formula & symmetry & system & functional & result \\
\hline
stannous selenide & P2$_1$/m, #11 & - & r2SCAN+rVV10 & mean distance from Se to its 5 nearest neighbours 2.995 Å \\
Sr$_2$Ag$_2$Bi$_2$Se$_3$S$_3$ & Pm, #6 & superlattice, 1/1 stacking & hybrid DFT (HSE06) & mean distance from Se to its 5 nearest neighbours 2.963 Å; mean distance from S to its 5 nearest neighbours 2.908 Å \\